| Crystal | System | Method | Remark | Passivation reaction energy (negative if exothermic) exchanging atoms with O2 molecules and N2 molecules (Fermi level at mid-gap of GaN) [eV] |
|---|---|---|---|---|
| •N≡Si2Ga dangling bond with the N replaced by O, near the interface of Si3N4 on polar-face GaN | 1.1 Å into the amorphous Si3N4 from interface 1, the Ga face, (0001), of GaN against Si3N4 | HSE | one site in one model; not checked against measurements | -3.98 |